The In–vacancy pair (V_Si–In_Si) in c-Si (charge 0, spin 1/2, about C2h symmetry, nucleus: In with 6 Si at 2.85 to 2.87 Å, part of the defect, 2.85 Å from the atom with the most spin) was studied in DD-PBE0 on HSE06 geometries (remark: sensitive to the k-mesh), where its local spin population from Voronoi analysis equals 0.001 electrons.

Within PBEsol on HSE06 geometries, a vacancy–Mg defect pair (V_Si–Mg_Si) in 4H-SiC (4H polytype, charge +1, spin 3/2, on the quasi-cubic site of Si and the quasi-cubic site of Si, about C1 symmetry, nucleus: Si with 4 C at 1.84 to 1.89 Å, 1.84 Å from the atom with the most spin) (remark: a state with opposed spins is lower; the ground state is unsure) is found to have a local spin population from Voronoi analysis of 0.013 electrons.

A vacancy–N defect pair (V_O–N_O) in ferroelectric orthorhombic HfO2 (charge 0, spin 1/2, on the O site with 3 Hf at a mean 2.10 Å and the O site with 4 Hf at a mean 2.18 Å, about C1 symmetry, nucleus: Hf with 6 O at 2.06 to 2.26 Å and 1 N at 2.14 Å, 6.39 Å from the atom with the most spin) was studied in PBEsol on HSE06 geometries (remark: the electron may be partly the host's own), where its local spin population from Voronoi analysis equals 0.011 electrons.